| crystal | symmetry | case | method | remark | result | experimental value |
|---|---|---|---|---|---|---|
| I1 Mg2 P1 | R3m, no. 160 | - | PET-OMat-S+D3(BJ) (machine-learned potential) | - | B$_0$ 28 GPa | - |
| zirconium mononitride | P6$_3$/mmc, no. 194 | started as P63/mmc | PET-OMAD-S (machine-learned potential) | - | enthalpy of formation -1.9 eV/atom | ZrN (fcc metal lattice, Fm-3m): formation enthalpy = -365.3 kJ/mol (298 K) |
| Ba1 O6 Sc2 Sn1 | R32, no. 155 | - | DFT-PBE | - | volume 14 Å3/atom | - |
| Hf1 Mo2 N2 W1 | P4mm, no. 99 | - | DFT-PBEsol | - | calculated band gap E$_g$ 0.0 eV | - |
| Co6 Fe1 Mn1 | P4/mmm, no. 123 | - | optB86b-vdW | doubtful: it includes the strain energy of another functional's geometry | enthalpy of formation 0.1 eV/atom | - |
| MoNi | P4/mmm | - | MACE-MPA-0 (machine-learned potential) | - | enthalpy of formation 0.0 eV/atom | - |
| TiNbCu3 | I4mm | +0.75% shear strain between [110] and [001] | DFT-PBEsol | - | average nearest-neighbor distance 2.545 Å; d$_{min}$(Cu–first shell) 2.485 Å; longest Cu bond length in the first coordination shell 3.233 Å | - |
| ordered Sn$_{0.5}$Si$_{0.5}$O$_2$ | P2, no. 3 | - | HSE06@PBE | - | calculated band gap E$_g$ 4.5 eV | - |
| Cu1 Ga1 O6 Sn2 | Pmm2, no. 25 | - | PBE+U | - | electronic density of states near the Fermi level (within about 0.2 eV) 0.111 states/eV per atom; spin polarization P close to the Fermi level -72.65 %; maximum spin magnetic moment on a single atom 0.139 μB | - |
| GdIn | Pm-3m | on the lattice of CaIn | DFT (r2SCAN) | - | total magnetic moment per atom 3.7 μB/atom | - |
| ordered Si$_{0.5}$Ge$_{0.5}$ | C2/m, no. 12 | +1.5% biaxial strain in the (100) plane | GLLB-SC | doubtful | electron band mass 0.12 m_e | - |
| C1 Ge1 Pb1 Se1 | P3m1, no. 156 | on the lattice of PbSnCSe | DFT-PBE | doubtful | electronic density of states near the Fermi level (within about 0.2 eV) 0.105 states/eV per atom | - |
| S4 Sn3 Te4 Ti1 | R3m, no. 160 | - | DFT-PBEsol | - | lattice parameter a 7.819 Å; cell length c 18.78 Å; density 5.224 g/cm^3; average nearest-neighbor distance 2.605 Å; d$_{min}$(Sn–first shell) 2.577 Å; longest Sn bond length in the first coordination shell 2.623 Å | - |
| Hf1 Nb3 S8 | P2/m, no. 10 | - | DFT-PBE | - | electronic density of states near the Fermi level (within about 0.4 eV) 0.448 states/eV per atom | - |
| Ga1 Ge2 Sb1 Te5 | P3m1, no. 156 | -0.75% biaxial strain in the (0001) plane | rev-vdW-DF2 | - | strain component in the direction normal to (0001) 0.767 % | - |
| RuNi2Ga | Fm-3m | - | DFT-PBE | - | electronic density of states near the Fermi level (within about 0.2 eV) 1.438 states/eV per atom; average band velocity magnitude at E$_F$ 1.624 10⁵ m/s; spin polarization P close to the Fermi level -44.97 %; maximum spin magnetic moment on a single atom 0.721 μB | - |
| Mo1 Ti1 | Cmmm, no. 65 | +3% uniaxial strain along [001], other dimensions held | MACE-MPA-0 (machine-learned potential) | - | lowest ω$_{opt}$(Γ) (< 0 if imaginary) 158.8 cm-1 | - |
| InGaO3 | R-3 | +2.4% biaxial strain in the (0001) plane, other dimensions held | HSE06@PBE | - | calculated smallest valence-to-conduction band gap at the same k-point 3.036 eV | unstrained InGaO3 (β-Ga2O3 type, C2/m): band gap = 3.3 eV (approximate) |
| Li1 Ni1 Si4 | I4/mcm, no. 140 | - | DFT-PBE | - | volume 13 Å3/atom | - |
| ordered In$_{0.8}$Ga$_{0.2}$P$_{0.4}$As$_{0.6}$ | R3m, no. 160 | - | PET-MAD-S 1.6 (machine-learned potential) | - | lowest ω$_{opt}$(Γ) (< 0 if imaginary) 34.10 cm-1 | - |
| ceria (cerium(IV) oxide) | Fm-3m, no. 225 | +1.5% uniaxial strain along [111] | hybrid DFT (HSE06) | - | calculated band gap E$_g$ 3.4 eV | unstrained CeO2 (Fm-3m): band gap = 3.2 eV (approximate value) |
| Fe1 Ni6 Pt1 | Pmm2, no. 25 | - | DFT-PBEsol | - | electronic density of states near the Fermi level (within about 0.2 eV) 1.319 states/eV per atom; spin polarization P close to the Fermi level -72.71 %; maximum spin magnetic moment on a single atom 2.982 μB | - |
| ordered Zn$_{0.25}$Cd$_{0.75}$Se | P-43m, no. 215 | - | WC | - | calculated smallest valence-to-conduction band gap at the same k-point 0.719 eV | - |
| magnesium tin nitride | R3m, no. 160 | at 2.5 GPa | SCAN | - | volume 14 Å3/atom | - |
| ordered Hg$_{0.5}$Zn$_{0.5}$Se | P6$_3$mc, no. 186 | - | PET-MAD-S 1.6 (machine-learned potential) | - | B$_0$ 52 GPa | - |
| ψ-Au$_3$In$_2$ | - | -1% biaxial strain in the (0001) plane | DFT (r2SCAN) | doubtful | ΔE vs. the undeformed cell 2.020 meV atom⁻¹ | - |
| C1 Ge3 | P6$_3$mc, no. 186 | - | MACE-MPA-0 (machine-learned potential) | - | volume 17 Å3/atom | - |
| tungsten trisulphide | P4/nmm, no. 129 | - | DFT (r2SCAN) | doubtful: it relaxed to a cell whose proportions differ from the given one's by over 8% | volume 30 Å3/atom | - |
| ordered In$_{0.5}$Al$_{1.5}$O$_3$ | R3, no. 146 | - | DFT-PBE | - | m$_h$* (harmonic average over directions) 2.265 m_e; shear modulus (VRH average) 108.4 GPa; Hill Young's modulus E$_H$ 275.4 GPa; elastic constant C$_{11}$ 384.7 GPa; elastic constant C$_{12}$ 151.0 GPa | - |
| As1 Fe4 In1 Ti2 | R-3m, no. 166 | - | MACE-MPA-0 (machine-learned potential) | without LO-TO splitting | highest-frequency Γ mode without LO–TO splitting 271 cm-1 | - |
| Bi1 Fe1 O6 Sc2 | Cm, no. 8 | - | DFT (LDA) | - | electron band mass 4.73 m_e | - |
| O6 Si2 Sn1 | C2, no. 5 | - | GLLB-SC | - | electron band mass 0.65 m_e | - |